Computed values

α-cristobalite SiO2(101) slab terminated by 2.4 Me3SiO and 2.4 OH groups per nm² of surface, C atom (in C5H8O2; bonded to O and 2 C, and to C of the surface) of reacted acetylacetone (enol) (turned into C6H11O2 (with CH3 from the slab, on Si)), coverage 0.61 per nm² | r2SCAN on r2SCAN+rVV10 geometries (remark: one of several forms of this termination; other products may be lower) | ground-state QTAIM charge of C 0.54 e | Bader charge of C with the core hole (hole charge included) -0.56 e | ΔN_Bader of the adsorbate (core-hole state minus ground state, overestimates charge transfer) 0.60
O(2×2)/Ru(0001) surface with hcp-site O at 1/4 ML coverage, C atom (bonded to H, 2 C and Ru; one of 7 alike) of intact adsorbed Ru(EtCp)2, coverage 0.99 per nm² | r2SCAN on r2SCAN+rVV10 geometries | ground-state QTAIM charge of C -0.16 e | range (max − min) of C 1s shifts over like atoms in the initial-state approximation 0.12 eV
Ir (Fm-3m), C migration by the interstitial mechanism, at the highest saddle for diffusion in three dimensions, C next to 3 Ir | DFT-r2SCAN | q_Bader(C) -0.46 e | C Bader volume 6.5 Å³
clean (110) surface of molybdenum, C atom (in C2H6Si; bonded to 3 H and Si, and to Mo of the surface) of the adsorbed product of the step SiMe3* → SiMe2* + Me* (earlier: SiMe3(NMe2) dissociates at its bond to NMe2), coverage 0.89 per nm² | r2SCAN on r2SCAN+rVV10 geometries (remark: the product may have lower forms) | ground-state QTAIM charge of C -0.66 e | Bader charge of C with the core hole (hole charge included) -1.38 e | ΔN_Bader of the adsorbate (core-hole state minus ground state, overestimates charge transfer) 0.71
HfO2(-111) (monoclinic, hydroxylated, 2.3 terminal OH nm⁻² + 2.3 bridging OH nm⁻²), C atom (in C8H20HfN2; bonded to 2 H, N and C; one of 4 alike) of the adsorbed product of the step O-H* + O-Hf(NEt2)3* → (O)2Hf(NEt2)2* + HNEt2 (earlier: Hf(NEt2)4 binds at O-H and loses NEt2 as HNEt2), coverage 0.76 per nm² | r2SCAN on r2SCAN+rVV10 geometries (remark: the product may have lower forms) | ground-state QTAIM charge of C 0.26 e | Bader charge of C with the core hole (hole charge included) -0.76 e | ΔN_Bader of the adsorbate (core-hole state minus ground state, overestimates charge transfer) 0.16 | range (max − min) of C 1s shifts over like atoms in the initial-state approximation 0.38 eV
bare α-Al2O3(0001), C atom (in C3H5O2; bonded to 2 O and C) of reacted EtCOOH (split into C3H5O2 (on Al) and H (on O)), coverage 0.73 per nm² | r2SCAN on r2SCAN+rVV10 geometries (remark: other products may be lower) | ground-state QTAIM charge of C 1.65 e
bare W(110), C atom (in C6H13S; bonded to 2 H and 2 C; C-C 1.52 to 1.53 Å) of reacted HexSH (split into C6H13S (on W) and H (on W)), coverage 0.88 per nm² | r2SCAN on r2SCAN+rVV10 geometries (remark: other products may be lower) | ground-state QTAIM charge of C 0.04 e | Bader charge of C with the core hole (hole charge included) -1.06 e | ΔN_Bader of the adsorbate (core-hole state minus ground state, overestimates charge transfer) 0.50
hydrogen-terminated silicon (111) with one hydrogen atom on each outermost silicon atom, C atom (in C2H5O2; bonded to H, 2 O and C) of reacted acetic acid (turned into C2H5O2 (with H from the slab, on Si)), coverage 0.87 per nm² | r2SCAN on r2SCAN+rVV10 geometries (remark: other products may be lower) | ground-state QTAIM charge of C 1.04 e | Bader charge of C with the core hole (hole charge included) -0.06 e | ΔN_Bader of the adsorbate (core-hole state minus ground state, overestimates charge transfer) 0.17